Calculations on the (110) surface of NbW3Mo2 (Imma) (8.1 Å film) with vdW-DF3-opt2 (remark: doubtful: it includes the strain energy of another functional's geometry) yield a surface formation energy of 3.68 J/m².
With HSE06, we obtain for a (100) slab of RuSeTe (P2_1/c) (slab thickness = 12.3 Å) a surface formation energy of 0.89 J/m².
With MACE-MPA-0 (machine-learned potential), we obtain for a (100) slab of KNaGdTaO5 (P4/nmm) (slab thickness = 5.6 Å) a surface formation energy of 0.69 J/m².
Calculations on a (11-20) slab of rubidium cadmium iridium chloride (RbCdIrCl6) (P312) (slab thickness = 13.0 Å) with r2SCAN yield a surface formation energy of 0.39 J/m².
With EAM (force field), we obtain for the (11-20) surface of Fe6Co (R-3) (15.7 Å film) a surface formation energy of 1.68 J/m².
Calculations on a (110) slab of calcium technetium fluoride (CaTcF6) (Fm-3m) (slab thickness = 8.8 Å) with PBEsol yield a surface formation energy of 0.47 J/m².
With rev-vdW-DF2, we obtain for a (110) slab of La-Cu-Zn compound La3Cu2Zn (P4/mmm) (slab thickness = 7.7 Å) (remark: doubtful: it includes the strain energy of another functional's geometry) a surface formation energy of 0.95 J/m².
Calculations on a (001) slab of orthorhombic BiFeO3 (slab thickness = 8.1 Å) with PET-OMat-S (machine-learned potential) (remark: not the ground state) yield a surface formation energy of 0.68 J/m².
Calculations on a (010) slab of indium gallium aluminum phosphide (InGaAlP3) (Cc) (slab thickness = 5.9 Å) with HSE06 yield a surface formation energy of 0.92 J/m².
Calculations on a (11-20) slab of Sc-Pd-Ag-Ga compound ScPd2AgGa2 (P-3m1) (slab thickness = 8.8 Å) with OFR2 (remark: doubtful: it includes the strain energy of another functional's geometry) yield a surface formation energy of 1.38 J/m².
Calculations on the (100) surface of NbNiAs (Pnma) (12.5 Å film) with PBEsol yield a surface formation energy of 2.48 J/m².
With PET-MAD-S 1.6 (machine-learned potential), we obtain for the (110) surface of Mg4AgIn5 (P4/mmm) (9.1 Å film) a surface formation energy of 0.62 J/m².